{"formula": "YScGa (100)", "sg": "P4/nmm, no. 129", "case": "10.6 Å thick film", "xc": "r2SCAN", "average nearest-neighbor distance ⟨dNN⟩ [Å]": 2.888, "height difference between the highest and lowest nuclei in the film [Å]": 8.617, "shortest nearest-neighbor distance [Å]": 2.751}
{"formula": "ZrTi3N2 (010)", "sg": "Amm2, no. 38", "case": "10.4 Å thick film", "xc": "r2SCAN", "average nearest-neighbor distance ⟨dNN⟩ [Å]": 2.079, "height difference between the highest and lowest nuclei in the film [Å]": 9.498, "shortest nearest-neighbor distance [Å]": 1.994}
{"formula": "Ba2LaRhO6 (110)", "sg": "Fm-3m, no. 225", "case": "12.0 Å thick film", "xc": "r2SCAN", "average nearest-neighbor distance ⟨dNN⟩ [Å]": 2.150, "height difference between the highest and lowest nuclei in the film [Å]": 11.25, "shortest nearest-neighbor distance [Å]": 1.837}
{"formula": "ScZr2Fe (110)", "sg": "Pnma, no. 62", "case": "7.7 Å thick film", "xc": "r2SCAN", "average nearest-neighbor distance ⟨dNN⟩ [Å]": 2.429, "height difference between the highest and lowest nuclei in the film [Å]": 6.761, "shortest nearest-neighbor distance [Å]": 2.223}
{"formula": "V11Ru (001)", "sg": "Immm, no. 71", "case": "6.2 Å thick film", "xc": "r2SCAN", "average nearest-neighbor distance ⟨dNN⟩ [Å]": 2.524, "height difference between the highest and lowest nuclei in the film [Å]": 4.149, "shortest nearest-neighbor distance [Å]": 2.492}
{"formula": "Y3Au4Ga2 (001)", "sg": "C2/m, no. 12", "case": "7.7 Å thick film", "xc": "r2SCAN", "average nearest-neighbor distance ⟨dNN⟩ [Å]": 2.682, "height difference between the highest and lowest nuclei in the film [Å]": 5.711, "shortest nearest-neighbor distance [Å]": 2.522}
{"formula": "Mg3Y2Au4 (10-10)", "sg": "P-3m1, no. 164", "case": "12.3 Å thick film", "xc": "r2SCAN", "remark": "doubtful: the cell's symmetry or starting geometry may have kept it from a lower structure", "average nearest-neighbor distance ⟨dNN⟩ [Å]": 2.786, "height difference between the highest and lowest nuclei in the film [Å]": 10.71, "shortest nearest-neighbor distance [Å]": 2.698}
{"formula": "WFe2Al (110)", "sg": "P4/mmm, no. 123", "case": "12.1 Å thick film", "xc": "r2SCAN", "average nearest-neighbor distance ⟨dNN⟩ [Å]": 2.462, "height difference between the highest and lowest nuclei in the film [Å]": 10.56, "shortest nearest-neighbor distance [Å]": 2.343}
{"formula": "Au4InSnSb2 (100)", "sg": "I4/mmm, no. 139", "case": "11.3 Å thick film", "xc": "r2SCAN", "average nearest-neighbor distance ⟨dNN⟩ [Å]": 2.774, "height difference between the highest and lowest nuclei in the film [Å]": 9.078, "shortest nearest-neighbor distance [Å]": 2.722}
{"formula": "ScNb2B6 (10-10)", "sg": "P6/mmm, no. 191", "case": "9.3 Å thick film", "xc": "r2SCAN", "average nearest-neighbor distance ⟨dNN⟩ [Å]": 1.994, "height difference between the highest and lowest nuclei in the film [Å]": 7.726, "shortest nearest-neighbor distance [Å]": 1.768}
{"formula": "MgZn2N2 (11-20)", "sg": "P-3m1, no. 164", "case": "6.6 Å thick film", "xc": "r2SCAN", "average nearest-neighbor distance ⟨dNN⟩ [Å]": 1.890, "height difference between the highest and lowest nuclei in the film [Å]": 5.466, "shortest nearest-neighbor distance [Å]": 1.804}
{"formula": "Mn2Pt6Ni (001)", "sg": "Fmmm, no. 69", "case": "11.6 Å thick film", "xc": "PBEsol", "remark": "not the ground state", "average nearest-neighbor distance ⟨dNN⟩ [Å]": 2.593, "height difference between the highest and lowest nuclei in the film [Å]": 9.616, "shortest nearest-neighbor distance [Å]": 2.556}
{"formula": "Ba2IrO4 (100)", "sg": "I4/mmm, no. 139", "case": "4.0 Å thick film", "xc": "r2SCAN", "average nearest-neighbor distance ⟨dNN⟩ [Å]": 2.161, "height difference between the highest and lowest nuclei in the film [Å]": 2.974, "shortest nearest-neighbor distance [Å]": 1.965}
{"formula": "Co2Cu2Al", "sg": "I4/mmm", "case": "(001) surface, 14.2 Å film", "xc": "PBEsol", "average nearest-neighbor distance ⟨dNN⟩ [Å]": 2.422, "height difference between the highest and lowest nuclei in the film [Å]": 12.73, "shortest nearest-neighbor distance [Å]": 2.416}
{"formula": "In5GaTeSe5", "sg": "Cm", "case": "sheet, 1 layer", "xc": "HSE06+D3", "average nearest-neighbor distance ⟨dNN⟩ [Å]": 2.612, "distance between the outermost atomic planes [Å]": 5.563, "unit-cell parameter a [Å]": 4.027, "unit-cell edge length b [Å]": 20.91}
{"formula": "ScNiGa2 (010)", "sg": "Cmcm, no. 63", "case": "14.2 Å thick film", "xc": "r2SCAN", "average nearest-neighbor distance ⟨dNN⟩ [Å]": 2.503, "height difference between the highest and lowest nuclei in the film [Å]": 12.46, "shortest nearest-neighbor distance [Å]": 2.423}